intermetallic Ta$_5$W$_4$Pt (P4/mmm), (110) facet, 6.9 Å film by hybrid DFT (HSE06) → work function 4.9 eV